Computed values

1. isolated neutral F–Sr atom pair, lowest electronic state found, spin-unrestricted: scalar-relativistic r²SCAN ⟨S^2⟩ at 1.6 Å separation 0.75, ⟨S^2⟩ at 1.8 Å separation 0.75
2. isolated neutral Lu–Os atom pair, lowest electronic state found, spin-unrestricted: scalar-relativistic r²SCAN ⟨S^2⟩ at 0.45 Å separation 1.77, ⟨S^2⟩ at 0.5 Å separation 1.76, ⟨S^2⟩ at 0.6 Å separation 0.75, ⟨S^2⟩ at 0.7 Å separation 0.75, ⟨S^2⟩ at 0.8 Å separation 0.75, ⟨S^2⟩ at 0.9 Å separation 0.75
3. isolated neutral Ru–Re atom pair, lowest electronic state found, spin-unrestricted: scalar-relativistic r²SCAN ⟨S^2⟩ at 1.4 Å separation 3.77, ⟨S^2⟩ at 1.5 Å separation 3.77, ⟨S^2⟩ at 1.6 Å separation 3.77, ⟨S^2⟩ at 1.8 Å separation 3.78, ⟨S^2⟩ at 2 Å separation 3.78
4. isolated neutral Ca–Mn atom pair, lowest electronic state found, spin-unrestricted: scalar-relativistic r²SCAN ⟨S^2⟩ at 0.5 Å separation 0.76, ⟨S^2⟩ at 0.6 Å separation 0.75, ⟨S^2⟩ at 0.7 Å separation 0.75, ⟨S^2⟩ at 0.8 Å separation 0.75, ⟨S^2⟩ at 0.9 Å separation 0.75, ⟨S^2⟩ at 1 Å separation 0.75
5. isolated neutral Mn–Xe atom pair, lowest electronic state found, spin-unrestricted: scalar-relativistic r²SCAN ⟨S^2⟩ at 0.3 Å separation 0.76, ⟨S^2⟩ at 0.35 Å separation 0.76, ⟨S^2⟩ at 0.4 Å separation 0.76, ⟨S^2⟩ at 0.45 Å separation 0.76, ⟨S^2⟩ at 0.5 Å separation 0.76, ⟨S^2⟩ at 0.6 Å separation 0.75
6. isolated neutral W–Tl atom pair, lowest electronic state found, spin-unrestricted: scalar-relativistic r²SCAN ⟨S^2⟩ at 1 Å separation 0.96, ⟨S^2⟩ at 1.1 Å separation 3.76, ⟨S^2⟩ at 1.2 Å separation 3.76, ⟨S^2⟩ at 1.3 Å separation 3.76, ⟨S^2⟩ at 1.4 Å separation 3.79, ⟨S^2⟩ at 1.5 Å separation 4.02
7. isolated neutral Nb–Bi atom pair, lowest electronic state found, spin-unrestricted: scalar-relativistic r²SCAN ⟨S^2⟩ at 1.5 Å separation 6.03, ⟨S^2⟩ at 1.6 Å separation 6.04, ⟨S^2⟩ at 1.8 Å separation 6.06, ⟨S^2⟩ at 2 Å separation 2.04, ⟨S^2⟩ at 2.2 Å separation 2.13, ⟨S^2⟩ at 2.4 Å separation 2.48
8. an isolated pair of neutral Ne and Xe atoms, lowest electronic state found, spin-unrestricted: scalar-relativistic r²SCAN ⟨S^2⟩ at 0.5 Å separation 2.02, ⟨S^2⟩ at 0.6 Å separation 0.00, ⟨S^2⟩ at 0.7 Å separation 0.00, ⟨S^2⟩ at 0.8 Å separation 0.00, ⟨S^2⟩ at 0.9 Å separation 0.00, ⟨S^2⟩ at 1 Å separation 0.00
9. an isolated pair of neutral He and Pt atoms, lowest electronic state found, spin-unrestricted: scalar-relativistic r²SCAN ⟨S^2⟩ at 0.35 Å separation 0.00, ⟨S^2⟩ at 0.4 Å separation 0.00, ⟨S^2⟩ at 0.45 Å separation 0.00, ⟨S^2⟩ at 0.5 Å separation 0.00, ⟨S^2⟩ at 0.6 Å separation 0.00, ⟨S^2⟩ at 0.7 Å separation 0.00
10. isolated neutral Ge–Ta atom pair, lowest electronic state found, spin-unrestricted: scalar-relativistic r²SCAN ⟨S^2⟩ at 0.8 Å separation 0.75, ⟨S^2⟩ at 0.9 Å separation 0.75, ⟨S^2⟩ at 1 Å separation 3.76, ⟨S^2⟩ at 1.1 Å separation 3.76, ⟨S^2⟩ at 1.2 Å separation 3.76, ⟨S^2⟩ at 1.3 Å separation 3.76
11. isolated neutral He–Sn atom pair, lowest electronic state found, spin-unrestricted: scalar-relativistic r²SCAN ⟨S^2⟩ at 1.4 Å separation 2.01, ⟨S^2⟩ at 1.5 Å separation 2.01, ⟨S^2⟩ at 1.6 Å separation 2.01, ⟨S^2⟩ at 1.8 Å separation 2.01, ⟨S^2⟩ at 2 Å separation 2.01, ⟨S^2⟩ at 2.2 Å separation 2.01
12. isolated neutral O–Pb atom pair, lowest electronic state found, spin-unrestricted: scalar-relativistic r²SCAN ⟨S^2⟩ at 1.8 Å separation 0.00
13. isolated neutral Be–V atom pair, lowest electronic state found, spin-unrestricted: scalar-relativistic r²SCAN ⟨S^2⟩ at 1.3 Å separation 3.92, ⟨S^2⟩ at 1.4 Å separation 3.97, ⟨S^2⟩ at 1.5 Å separation 8.99, ⟨S^2⟩ at 1.6 Å separation 9.02, ⟨S^2⟩ at 1.8 Å separation 9.06, ⟨S^2⟩ at 2 Å separation 8.77
14. isolated neutral Ca–Hg atom pair, lowest electronic state found, spin-unrestricted: scalar-relativistic r²SCAN ⟨S^2⟩ at 2.2 Å separation 2.01, ⟨S^2⟩ at 2.4 Å separation 2.01, ⟨S^2⟩ at 2.6 Å separation 0.00, ⟨S^2⟩ at 2.8 Å separation 0.00, ⟨S^2⟩ at 3 Å separation 0.00, ⟨S^2⟩ at 3.25 Å separation 0.00
15. an isolated pair of neutral N and V atoms, lowest electronic state found, spin-unrestricted: scalar-relativistic r²SCAN ⟨S^2⟩ at 0.35 Å separation 0.00, ⟨S^2⟩ at 0.4 Å separation 0.00, ⟨S^2⟩ at 0.45 Å separation 2.00, ⟨S^2⟩ at 0.5 Å separation 2.00, ⟨S^2⟩ at 0.6 Å separation 2.00, ⟨S^2⟩ at 0.7 Å separation 6.00
16. isolated neutral Kr–Sr atom pair, lowest electronic state found, spin-unrestricted: scalar-relativistic r²SCAN ⟨S^2⟩ at 0.3 Å separation 2.00, ⟨S^2⟩ at 0.35 Å separation 2.01, ⟨S^2⟩ at 0.4 Å separation 2.00, ⟨S^2⟩ at 0.45 Å separation 2.00, ⟨S^2⟩ at 0.5 Å separation 0.00, ⟨S^2⟩ at 0.6 Å separation 0.00